Computed values

r2SCAN+U predicts that NaYNiWO6 (P21) has a crystal density of 6.60 g cm⁻³ and a formation energy with respect to competing phases of 8 meV/atom.

r2SCAN+D3 gives β-ZrNI a crystal density of 6.10 g cm⁻³ and a formation energy with respect to competing phases of 16 meV/atom. Experimentally, ZrNI (FeOCl type, Pmmn) has a density of 5.31 g/cm³ (X-ray density, X-ray powder diffraction).

r2SCAN meta-GGA gives YAcO2Cl2 (Pmma) a crystal density of 5.95 g cm⁻³, a formation energy with respect to competing phases of 30 meV/atom and an energy of cohesion of 6.09 eV per atom.

DFT (PBE) predicts that LaRu$_{2}$P$_{2}$ (No. 139) has a crystal density of 7.51 g cm⁻³, a formation energy with respect to competing phases of -87 meV/atom, an energy of cohesion of 5.99 eV per atom and a density of states at the Fermi level of 0.56 per eV per atom.

r2SCAN meta-GGA gives ThOF2 (P63/mmc) a crystal density of 9.14 g cm⁻³, a formation energy with respect to competing phases of -3 meV/atom and an energy of cohesion of 6.98 eV per atom. Measurements on ThOF2 (phase not stated) find a density of 9.1 g/cm³.

r2SCAN meta-GGA predicts that ThCo$_{2}$Al$_{2}$ (No. 139) has a crystal density of 7.79 g cm⁻³, an energy of cohesion of 4.84 eV per atom and a density of states at the Fermi level of 0.694 per eV per atom.

r2SCAN meta-GGA gives Na$_{2}$MnCoP$_{2}$ (No. 129) a crystal density of 3.60 g cm⁻³, a formation energy with respect to competing phases of 10 meV/atom, an energy of cohesion of 3.41 eV per atom and a density of states at the Fermi level of 0.16 per eV per atom.

r2SCAN meta-GGA gives scheelite SrWO$_{4}$ (No. 88) a crystal density of 6.33 g cm⁻³, a formation energy with respect to competing phases of -122 meV/atom and an energy of cohesion of 6.41 eV per atom. Experimentally, it has a density of 6.372 g/cm³ (tetragonal, X-ray).